First-principles data

Zr(NMe2)4 adsorbed on Ir(111), with a quarter layer of O in fcc hollows (2×2), not dissociated, surface concentration 0.98E14 cm-2; vdW-DF2; shortest Zr_ads–Ir_surf bond distance: 2.92 Å